DFT results

According to r2SCAN+rVV10, an O atom (in C9H17N2O3Zr; bonded to H and O; donating an H bond to O) of the adsorbed product of the step O-Zr(C5H5)(NMe2)2* + O3 → O-Zr(C5H5)(NMe2)(NMeCH2-OOOH)* (earlier: ZrCp(NMe2)3 binds at O-H and loses NMe2 as HNMe2) on silanol-terminated SiO2 (α-cristobalite, (101) face) with 4.9 single ≡Si–OH sites per nm² (coverage = 0.61/nm2) (remark: the product may have lower forms) has a bond length O-H of 0.99 Å, a bond length O-O of 1.43 Å, a hydrogen-bond length from H to its acceptor (donated to O) of 1.75 Å and a height above the adsorbate-free surface's top heavy atom of 2.0 Å.
At the r2SCAN+rVV10 level, an O atom (in C4H10O3P; bonded to H and P) of reacted BuPO3H2 (split into C4H10O3P (on Ti) and H (on Ti)) on clean TiN(100) (coverage = 0.56/nm2) (remark: other products may be lower) shows a bond length O-H of 1.05 Å, a bond length O-P of 1.57 Å and a height above the adsorbate-free surface's top heavy atom of 3.0 Å.
At the r2SCAN+rVV10 level, a surface O atom (bonded to H and Ti, and to Hf of the adsorbate; 0.3 Å above the adsorbate-free surface's top heavy atom) beside intact adsorbed HfF4 on (001)-oriented anatase TiO2 after surface hydroxylation (4.7 × 10¹⁴ terminal OH groups/cm²) (coverage = 0.78/nm2) (remark: the real surface's full reconstruction is left out) shows a bond length O-H of 0.96 Å, a bond length O-Ti of 1.99 Å and a bond length O-Hf (to the adsorbate) of 2.16 Å.
At the r2SCAN+rVV10 level, an O atom (bonded to H, and to 2 Pt of the surface) of intact adsorbed OH on clean (111) surface of platinum (coverage = 0.94/nm2) shows a bond length O-H of 0.97 Å, a bond length O-Pt (to the surface) of 2.13 Å and a height above the adsorbate-free surface's top heavy atom of 1.6 Å.